Simulation summary

S-covered Cu(110) at a coverage of 2.8 S atoms/nm², starting from the clean surface, reaction 1/2 S2(g) → S(surface), 0.72 nm² cell
functional: RPBE//r2SCAN+rVV10
remark: r2SCAN+rVV10 missed its lab check
cumulative average reaction energy up to this coverage, starting from zero: -1.97 eV
mean differential reaction energy over the coverage step from 1.4 per nm² to this coverage: -1.97 eV

O-covered Ru(0001) at a coverage of 1.3 O atoms/nm², starting from the clean surface, reaction 1/2 O2(g) → O(surface), 0.76 nm² cell
functional: r2SCAN+rVV10
remark: this method missed its lab check
cumulative average reaction energy up to this coverage, starting from zero: -3.27 eV

initially bare Pd(111), after adsorbing 1.3 H per nm², reaction 1/2 H2(g) → H(surface), 0.79 nm² cell
functional: r2SCAN+rVV10
remark: this method missed its lab check; its electronic state is in doubt; r2SCAN+rVV10's magnetism here may be an artefact
cumulative average reaction energy up to this coverage, starting from zero: -0.64 eV

Cl-covered Mo(110) at a coverage of 4.8 Cl atoms/nm², starting from the clean surface, reaction Cl(g) → Cl(surface), 0.84 nm² cell
functional: r2SCAN+rVV10
remark: this method missed its lab check
cumulative average reaction energy up to this coverage, starting from zero: -4.58 eV

initially clean m-HfO$_2$(001) with 5.7 HBr/nm² adsorbed (rearranged structure), reaction HBr(g) → HBr(surface, split or whole), 1.05 nm² cell
functional: RPBE//r2SCAN+rVV10
remark: not checked against measurements; a rebuilt layer, which a real surface needn't reach
cumulative average reaction energy up to this coverage, starting from zero: -0.91 eV
mean differential reaction energy over the coverage step from 2.8 per nm² to this coverage: -0.65 eV

initially bare amorphous InGaZnO4, after adsorbing 15.5 H per nm², reaction H(g) → H(surface), 1.16 nm² cell
functional: r2SCAN+rVV10
remark: not checked against measurements; a rebuilt layer, which a real surface needn't reach; electrons probably enter the slab's conduction band, so it's sensitive to the cell and method; one patch of a glass that a learned potential made
cumulative average reaction energy up to this coverage, starting from zero: -2.62 eV

HF/β-Si$_3$N$_4$(0001) (adsorbed amount 0.7 nm⁻², surface groups before adsorption: 6.0 F/nm² and 6.0 NH/nm²), reaction HF(g) → HF(surface, split or whole), 1.50 nm² cell
functional: rev-vdW-DF2//r2SCAN+rVV10
remark: not checked against measurements
cumulative average reaction energy up to this coverage, starting from zero: -0.31 eV

rearranged form of amorphous SiO2 with F, after adsorbing 0.7 HF per nm², reaction HF(g) → HF(surface, split or whole), 1.45 nm² cell
functional: HSE06//r2SCAN+rVV10
remark: not checked against measurements; a rebuilt layer, which a real surface needn't reach; one patch of a glass that a learned potential made
cumulative average reaction energy up to this coverage, starting from zero: -0.95 eV

Br-covered Al(110) at a coverage of 13.3 Br atoms/nm², starting from the clean surface, reaction HBr(g) → Br(surface) + 1/2 H2(g), 0.90 nm² cell
functional: rev-vdW-DF2//r2SCAN+rVV10
remark: r2SCAN+rVV10 missed its lab check; a rebuilt layer, which a real surface needn't reach
cumulative average reaction energy up to this coverage, starting from zero: -1.40 eV

initially bare AlN(10-10), after adsorbing 8.6 F per nm², reaction 1/2 F2(g) → F(surface), 0.93 nm² cell
functional: RPBE//r2SCAN+rVV10
remark: not checked against measurements; a rebuilt layer, which a real surface needn't reach
cumulative average reaction energy up to this coverage, starting from zero: -3.92 eV
mean differential reaction energy over the coverage step from 6.5 per nm² to this coverage: -3.68 eV

initially bare Si(100), with buckled dimers (p(2×2)), after adsorbing 8.5 F per nm², reaction 1/2 F2(g) → F(surface), 1.18 nm² cell
functional: r2SCAN+rVV10
remark: this method missed its lab check on metals; a rebuilt layer, which a real surface needn't reach
cumulative average reaction energy up to this coverage, starting from zero: -4.75 eV
mean differential reaction energy over the coverage step from 6.8 per nm² to this coverage: -4.27 eV

H-covered bixbyite In$_2$O$_3$(111) (6.8 H/nm², initially bare), reaction 1/2 H2(g) → H(surface), 1.78 nm² cell
functional: r2SCAN+rVV10
remark: not checked against measurements; a rebuilt layer, which a real surface needn't reach; electrons probably enter the slab's conduction band, so it's sensitive to the cell and method
cumulative average reaction energy up to this coverage, starting from zero: -0.28 eV
mean differential reaction energy over the coverage step from 4.5 per nm² to this coverage: -0.08 eV

initially bare Si0.5Ge0.5(100), with buckled dimers (p(2×2)), after adsorbing 9.8 F per nm², reaction F(g) → F(surface), 1.23 nm² cell
functional: r2SCAN+rVV10
remark: this method missed its lab check on metals; a rebuilt layer, which a real surface needn't reach; one random arrangement of the alloy
cumulative average reaction energy up to this coverage, starting from zero: -5.39 eV

initially bare CoSi2(111), ending in a Si-Co-Si trilayer, after adsorbing 0.9 F per nm², reaction 1/2 F2(g) → F(surface), 1.10 nm² cell
functional: RPBE//r2SCAN+rVV10
remark: not checked against measurements
cumulative average reaction energy up to this coverage, starting from zero: -3.45 eV

F-covered TiN(100) at a coverage of 2.8 F atoms/nm², starting from the clean surface, reaction 1/2 F2(g) → F(surface), 0.71 nm² cell
functional: r2SCAN+rVV10
remark: not checked against measurements
cumulative average reaction energy up to this coverage, starting from zero: -4.62 eV
mean differential reaction energy over the coverage step from 1.4 per nm² to this coverage: -4.57 eV

originally adsorbate-free amorphous Al$_2$O$_3$ following an uptake of 14.4 HCl per nm², reaction HCl(g) → HCl(surface, split or whole), 1.11 nm² cell
functional: HSE06//r2SCAN+rVV10
remark: not checked against measurements; a rebuilt layer, which a real surface needn't reach; one patch of a glass that a learned potential made
cumulative average reaction energy up to this coverage, starting from zero: -0.64 eV
mean differential reaction energy over the coverage step from 9.9 per nm² to this coverage: -0.08 eV